With LAK on r²SCAN geometries, we obtain for a Ga atom (bonded to 4 O; 3.26 Å from the defect) at interstitial H (charge +1; as a hydroxyl; nearest metals Ga at 2.4 Å, Ga at 2.5 Å, Ga at 2.8 Å, Ga at 3.3 Å and Ga at 3.3 Å) in amorphous Ga2O3 (remark: such values missed their lab check; a learned potential made the glass; includes a lasting rearrangement of the glass) a ⁷¹Ga quadrupole coupling C_Q (eQV_zz/h) of -19.6 MHz. Calculations on a Ga atom (bonded to 4 O at 1.83 to 1.87 Å) in low-density non-crystalline InGaZnO4 (mass density 5.53 g/cm³) (quenched structure 8, no defects) with r²SCAN (remark: such values missed their lab check; a learned potential made the glass) yield a ⁷¹Ga quadrupole coupling C_Q (eQV_zz/h) of -14.5 MHz and an asymmetry parameter of the nuclear quadrupole interaction of 0.84. Calculations on a Ga atom (bonded to 4 O at 1.81 to 1.86 Å) in amorphous gallium-zinc oxide (5:1 Ga:Zn) (quenched structure 2, no defects) with HSE06 on r²SCAN geometries (remark: such values missed their lab check; a learned potential made the glass) yield a ⁷¹Ga quadrupole coupling C_Q (eQV_zz/h) of -17.4 MHz. Calculations on a Ga atom (bonded to 4 O; 3.64 Å from the defect) at interstitial H (charge +1; as a hydroxyl; nearest metals Ga at 2.3 Å, Zn at 2.7 Å, In at 2.7 Å, Ga at 2.9 Å and In at 2.9 Å) in amorphous oxide with a metal composition of In:Ga:Zn = 1:3:2 with LAK on r²SCAN geometries (remark: such values missed their lab check; a learned potential made the glass) yield a ⁷¹Ga quadrupole coupling C_Q (eQV_zz/h) of -13.5 MHz. With LAK on r²SCAN geometries, we obtain for a Ga atom (bonded to 4 O at 1.84 to 1.88 Å) in amorphous In-Ga-Zn oxide (In:Ga:Zn = 2:3:1) (defect-free, quenched sample 2) (remark: such values missed their lab check; a learned potential made the glass) a ⁷¹Ga quadrupole coupling C_Q (eQV_zz/h) of 13.1 MHz. Calculations on a Ga atom (bonded to 4 O; 3.56 Å from the defect) at an O vacancy (charge +2; the missing O was bonded to 1 In, 1 Ga and 1 Zn; nearest metals Ga at 1.9 Å, In at 2.1 Å, Zn at 2.3 Å, Zn at 3.2 Å and Zn at 3.3 Å) in amorphous oxide with a metal composition of In:Ga:Zn = 1:1:4 with r²SCAN (remark: such values missed their lab check; a learned potential made the glass; includes a lasting rearrangement of the glass; the sign means little, as η is near 1) yield a ⁷¹Ga quadrupole coupling C_Q (eQV_zz/h) of 16.6 MHz and an asymmetry parameter of the nuclear quadrupole interaction of 0.97. Calculations on a Ga atom (bonded to 5 O; 2.93 Å from the defect) at interstitial H (charge -1; as a hydroxyl; nearest metals Zn at 2.6 Å, Ga at 2.6 Å, In at 2.8 Å, Ga at 2.9 Å and Zn at 3.3 Å) in amorphous oxide with a metal composition of In:Ga:Zn = 3:2:1 with LAK on r²SCAN geometries (remark: such values missed their lab check; a learned potential made the glass; metals trap two of the electrons, and in HSE06 such forms are almost never as stable as charge +1; includes a lasting rearrangement of the glass) yield a ⁷¹Ga quadrupole coupling C_Q (eQV_zz/h) of 24.2 MHz. With r²SCAN with semicore states, we obtain for a Ga atom (bonded to 4 O at 1.78 to 1.97 Å) in amorphous Ga-Zn oxide (Ga:Zn = 1:2) (defect-free, quenched sample 2) (remark: such values missed their lab check; a learned potential made the glass; the sign means little, as η is near 1) a ⁷¹Ga quadrupole coupling C_Q (eQV_zz/h) of 29.4 MHz.